Simulation summary

[SCAN+rVV10] ordered Na₀.₅Li₀.₅O (P6₃/mmc): CBM effective mass = 0.56 m_0
[r²SCAN] Cs₃H₃KNa₂P₃ (R3): CBM effective mass = 0.36 m_0
[r2SCAN+D3(BJ)] beta-V2O5 (P21/m): CBM effective mass = 1.09 m_0
[HSE06+D3(BJ)] Ga2Se3 (C2/m), sheet, 1 layer: CBM effective mass = 0.20 m_0
[PBEsol+D3(BJ)] SiGeS4 (P21): CBM effective mass = 0.97 m_0
[LDA] SbTeBr (P3m1), sheet, 1 layer: CBM effective mass = 0.15 m_0
[WC] SrNi2ZnF8 (Cmmm) (remark: doubtful): CBM effective mass = 5.46 m_0
[PBEsol+D3] Al₂As₃Cd₃GaSe₃ (Cm): CBM effective mass = 0.06 m_0
[r2SCAN+D3(BJ)] In2Ga4Te3SSe2 (Cm): CBM effective mass = 0.29 m_0
[mTASK] Pt3SeS5 (Cm), sheet, 2 layers (remark: doubtful): CBM effective mass = 0.50 m_0
[LDA] Hg2MgZnSe4 (I-4) (remark: doubtful: the gap is so narrow that the bands may be inverted): CBM effective mass = 0.04 m_0
[HLE17] As₄Ba₈SSe (F4̄3m): CBM effective mass = 0.69 m_0